crystal, space group, theory, enthalpy of formation [eV per atom]
BaTiSe3, P63/mmc, r²SCAN+rVV10, -1.77
triclinic BaMgAs2O7, P-1, r²SCAN, -2.17
Ba2MgCl6, Fm-3m, r²SCAN, -2.62
Li3Sc3Ge2As, P-62m, r²SCAN, -0.85
hexagonal LiAgO, P-6m2, r²SCAN, -1.02
monoclinic VO2F, P21, r²SCAN+rVV10, -2.66
rhombohedral Y2CI2, R-3m, r²SCAN+rVV10, -1.21
parkerite-type Pd3Bi2Se2, -, r²SCAN, -0.38